Calculated properties

HfV2C (Cmmm), on the lattice of HfTi2C
functional: r2SCAN
spin polarisation near the Fermi level: 25.85 %
largest spin moment on one atom: 0.359 μB

CePdGa6 (P4/mmm)
functional: PBEsol
spin polarisation near the Fermi level: 35.66 %
largest spin moment on one atom: 0.227 μB

Eu2Fe4AsP3 (Amm2), on the lattice of Eu2Pd4AsP3
functional: PBEsol
spin polarisation near the Fermi level: 51.74 %
largest spin moment on one atom: 6.735 μB

AuBe5-type ZrNi5 (F-43m)
functional: r2SCAN
spin polarisation near the Fermi level: -55.14 %
largest spin moment on one atom: 0.671 μB

CrTe2 (Pa-3)
functional: r2SCAN
remark: doubtful
spin polarisation near the Fermi level: 6.17 %

Hf3V3C5N (P4/mmm)
functional: r2SCAN
remark: doubtful
spin polarisation near the Fermi level: 36.51 %

MnNbAl (P6_3/mmc), on the lattice of TiNbAl
functional: PBEsol
spin polarisation near the Fermi level: -11.43 %
largest spin moment on one atom: 2.888 μB

V2Ag3Au5 (Amm2)
functional: r2SCAN
spin polarisation near the Fermi level: 18.46 %
largest spin moment on one atom: 2.209 μB

Hf2MnRu (Fm-3m), on the lattice of Ta2MnRu
functional: r2SCAN
remark: doubtful
spin polarisation near the Fermi level: -45.18 %

Rb2PdCuF6 (Fm-3m)
functional: r2SCAN+rVV10
spin polarisation near the Fermi level: 99.88 %
largest spin moment on one atom: 1.286 μB

Mn2CoSn (F-43m), -1% biaxial strain in the (111) plane
functional: optB88-vdW
remark: doubtful: the run may have ended in a false, metastable or unconverged electronic or spin state
spin polarisation near the Fermi level: -58.91 %
largest spin moment on one atom: 3.240 μB

antiperovskite Co3MgC
functional: HSE06
remark: doubtful: the run may have ended in a false, metastable or unconverged electronic or spin state
spin polarisation near the Fermi level: -75.71 %
largest spin moment on one atom: 1.901 μB

VCrIr3Fe3 (P-6m2)
functional: PBEsol
remark: doubtful: two programs disagree under PBEsol
spin polarisation near the Fermi level: -28.38 %
largest spin moment on one atom: 1.019 μB

DyRuSi3 (I4mm)
functional: HSE12s
spin polarisation near the Fermi level: -3.44 %
largest spin moment on one atom: 5.055 μB

CoPd7 (Fm-3m)
functional: HSE12
spin polarisation near the Fermi level: -63.10 %
largest spin moment on one atom: 2.634 μB

ZrTaFe2 (P4/mmm)
functional: PBEsol
remark: doubtful
spin polarisation near the Fermi level: 61.58 %